First-principles data

Ge4SeTe7 in P3m1, No. 156 / DFT-r2SCAN (remark: doubtful: the cell and its end members may not have kept one structure) / alloy formation enthalpy from the P-3m1 parent compounds GeTe2 and GeSe2: 11.92 meV per atom